crystal & symmetry & functional & result & experiment \\
\hline
MgZnGa & P$\bar{6}$m2 & r2SCAN meta-GGA & density 5.04 g/cm³; energy above competing phases 34 meV/atom; cohesive energy 2.13 eV/atom; states at Fermi level 0.29 per eV per atom & - \\
MgZnSi2O6 & Pbca & r2SCAN+rVV10 & density 3.79 g/cm³; energy above competing phases -1 meV/atom; cohesive energy 5.84 eV/atom & - \\
Pd$_5$SnSi & P4/mmm & r2SCAN meta-GGA & density 10.29 g/cm³; energy above competing phases -21 meV/atom; cohesive energy 4.67 eV/atom; states at Fermi level 0.15 per eV per atom & - \\
KAuCl3 & C2/m & r2SCAN+rVV10 & density 4.18 g/cm³; energy above competing phases 10 meV/atom; cohesive energy 2.96 eV/atom & - \\
SrAg$_2$Ge$_2$ & I4/mmm & r2SCAN meta-GGA & density 6.93 g/cm³; energy above competing phases -20 meV/atom; cohesive energy 3.42 eV/atom; states at Fermi level 0.29 per eV per atom & - \\
La$_2$NIBr$_2$ & Ima2 & r2SCAN meta-GGA & density 5.46 g/cm³; energy above competing phases 22 meV/atom; cohesive energy 4.85 eV/atom & - \\
CsAg$_3$S$_2$ & P$\bar{3}$m1 & r2SCAN+rVV10 & density 4.98 g/cm³; energy above competing phases 21 meV/atom; cohesive energy 3.23 eV/atom & - \\
Ba2P & R-3m & r2SCAN+rVV10 & density 3.39 g/cm³; cohesive energy 3.69 eV/atom; states at Fermi level 0.48 per eV per atom & - \\
Na$_3$TeCl & Pm$\bar{3}$m & r2SCAN+rVV10 & density 2.88 g/cm³; energy above competing phases 131 meV/atom; cohesive energy 2.83 eV/atom & - \\
Rb1 S3 Ta1 & P63mc, No. 186 & r2SCAN+rVV10 & density 4.67 g/cm³; energy above competing phases 9 meV/atom; cohesive energy 4.99 eV/atom & - \\
CsAu2PS4 & C2 & r2SCAN+rVV10 & density 5.59 g/cm³; cohesive energy 3.57 eV/atom & - \\
trisodium orthovanadate & C2 & r2SCAN meta-GGA & density 2.71 g/cm³; cohesive energy 4.71 eV/atom & Na3VO4 (cubic): density 2.722 g/cm³ \\
SrRh$_2$Sb$_2$ & I4/mmm & DFT (PBEsol) & density 7.99 g/cm³; states at Fermi level 0.97 per eV per atom & - \\
shandite-type Pd$_3$Tl$_2$S$_2$ & - & r2SCAN+rVV10 & density 9.54 g/cm³; energy above competing phases -29 meV/atom; cohesive energy 3.88 eV/atom; states at Fermi level 0.46 per eV per atom & - \\
KPdGe & P4/nmm & r2SCAN meta-GGA & density 4.76 g/cm³; energy above competing phases 10 meV/atom; cohesive energy 3.32 eV/atom; states at Fermi level 0.33 per eV per atom & - \\
RbIn$_2$Ga$_2$P$_2$ & Immm & r2SCAN meta-GGA & density 4.46 g/cm³; energy above competing phases 154 meV/atom; cohesive energy 2.84 eV/atom; states at Fermi level 0.30 per eV per atom & - \\